Simulation summary

amorphous gallium-zinc oxide (1:5 Ga:Zn), O atom (bonded to 2 Ga and 2 Zn; 2.91 Å from the defect) at an O vacancy holding one H (charge +1; as H on metal; the missing O was bonded to 1 Ga and 2 Zn; nearest metals Ga at 1.8 Å, Zn at 1.9 Å, Zn at 2.4 Å, Zn at 3.3 Å and Zn at 3.6 Å) by r²SCAN (remark: such values missed their lab check; a learned potential made the glass) -> C_Q(¹⁷O) -2.40 MHz, EFG asymmetry parameter η 0.88
amorphous indium-gallium oxide (1:2 In:Ga), O atom (bonded to 1 In and 2 Ga at 1.85 to 2.15 Å), quenched, defect-free, sample ID 5 by LAK on r²SCAN geometries (remark: such values missed their lab check; a learned potential made the glass) -> C_Q(¹⁷O) 5.17 MHz
amorphous In-Ga oxide (In:Ga = 2:1), O atom (bonded to 3 In and 1 Ga; 3.57 Å from the defect) at an O vacancy (charge +2; the missing O was bonded to 3 In; nearest metals In at 1.8 Å, In at 2.1 Å, In at 2.5 Å, In at 3.3 Å and Ga at 3.3 Å) by HSE06 on r²SCAN geometries (remark: such values missed their lab check; a learned potential made the glass; includes a lasting rearrangement of the glass) -> C_Q(¹⁷O) 1.16 MHz
amorphous indium-gallium oxide (1:5 In:Ga), O atom (bonded to 3 Ga; 2.85 Å from the defect) at interstitial H (charge +1; as a hydroxyl; nearest metals Ga at 2.3 Å, Ga at 2.5 Å, Ga at 2.6 Å, Ga at 3.0 Å and Ga at 3.2 Å) by LAK on r²SCAN geometries (remark: such values missed their lab check; a learned potential made the glass) -> C_Q(¹⁷O) 5.12 MHz
amorphous gallium-zinc oxide (5:1 Ga:Zn), O atom (bonded to 2 Ga and 1 Zn at 1.82 to 1.95 Å) (the higher in coupling of 2 such), quenched, defect-free, sample ID 8 by r²SCAN with semicore states (remark: such values missed their lab check; a learned potential made the glass) -> C_Q(¹⁷O) 5.47 MHz
amorphous indium-zinc oxide (2:1 In:Zn), O atom (of a hydroxyl; neighbours In at 2.11 Å (which has 5 O), In at 2.28 Å (6 O); H at 0.994 Å; 0.99 Å from the defect) at interstitial H (charge +1; as a hydroxyl; nearest metals Zn at 2.5 Å, In at 2.6 Å, In at 2.6 Å, Zn at 2.7 Å and In at 2.8 Å) by LAK on r²SCAN geometries (remark: such values missed their lab check; a learned potential made the glass; the sign means little, as η is near 1) -> C_Q(¹⁷O) -4.58 MHz, EFG asymmetry parameter η 0.89
amorphous mixed oxide of indium, gallium and zinc in the atomic proportions 1:4:1, O atom (bonded to 2 Ga and 1 Zn; 3.67 Å from the defect) at interstitial H (charge -1; as a hydroxyl; nearest metals Ga at 2.5 Å, Zn at 2.5 Å, Ga at 2.5 Å, Ga at 2.5 Å and Ga at 2.7 Å) by LAK on r²SCAN geometries (remark: such values missed their lab check; a learned potential made the glass; metals trap two of the electrons, and in HSE06 such forms are almost never as stable as charge +1; includes a lasting rearrangement of the glass) -> C_Q(¹⁷O) 4.37 MHz
amorphous InGaZnO4, O atom (bonded to 2 In and 1 Zn; 3.52 Å from the defect) at an O vacancy with one H 3.5 Å away (charge -1; as H on metal; the missing O was bonded to 3 In and 1 Zn; the metals nearest to the vacant site are Zn at 1.5 Å, Zn at 1.7 Å, Zn at 1.8 Å, Zn at 2.4 Å and Zn at 3.2 Å) by HSE06 on r²SCAN geometries (remark: such values missed their lab check; a learned potential made the glass; metals trap two of the electrons, and in HSE06 such forms are almost never as stable as charge +1; includes a lasting rearrangement of the glass) -> C_Q(¹⁷O) 4.94 MHz
amorphous mixed oxide of indium, gallium and zinc in the atomic proportions 3:2:1, O atom (bonded to 2 In and 2 Ga; 3.16 Å from the defect) at an O vacancy (charge 0; the missing O was bonded to 1 In and 2 Ga; nearest metals In at 1.7 Å, Ga at 1.8 Å, Ga at 2.6 Å, Ga at 3.1 Å and In at 3.8 Å) by LAK on r²SCAN geometries (remark: such values missed their lab check; a learned potential made the glass) -> C_Q(¹⁷O) -2.10 MHz
amorphous gallium-zinc oxide (2:1 Ga:Zn), O atom (bonded to 2 Ga and 2 Zn; 3.51 Å from the defect) at an O vacancy with one H 3.0 Å away (charge -1; as H on metal; the missing O was bonded to 2 Ga and 2 Zn; the metals nearest to the vacant site are Ga at 1.1 Å, Ga at 1.7 Å, Zn at 2.5 Å, Ga at 3.2 Å and Zn at 3.4 Å) by HSE06 on r²SCAN geometries (remark: such values missed their lab check; a learned potential made the glass; metals trap two of the electrons; includes a lasting rearrangement of the glass; the sign means little, as η is near 1) -> C_Q(¹⁷O) -2.51 MHz
amorphous gallium-zinc oxide (1:1 Ga:Zn), O atom (bonded to 3 Ga and 1 Zn; 3.49 Å from the defect) at an O vacancy holding one H (charge +1; as H on metal; the missing O was bonded to 1 Ga and 3 Zn; nearest metals Zn at 1.9 Å, Zn at 1.9 Å, Ga at 2.0 Å, Zn at 2.4 Å and Zn at 3.7 Å) by LAK on r²SCAN geometries (remark: such values missed their lab check; a learned potential made the glass; the sign means little, as η is near 1) -> C_Q(¹⁷O) -2.55 MHz
amorphous In-Ga-Zn oxide (In:Ga:Zn = 2:1:3), O atom (neighbours Zn at 1.93 Å (which has 4 O), Zn at 2.01 Å (3 O), Ga at 2.02 Å (4 O), Zn at 2.02 Å (4 O); 2.64 Å from the defect) at an O vacancy (charge 0; the missing O was bonded to 2 In, 1 Ga and 1 Zn; nearest metals In at 1.7 Å, Zn at 1.9 Å, Ga at 2.1 Å, In at 2.7 Å and Zn at 3.7 Å) by HSE06 on r²SCAN geometries (remark: such values missed their lab check; a learned potential made the glass; the sign means little, as η is near 1) -> C_Q(¹⁷O) -1.82 MHz, EFG asymmetry parameter η 0.89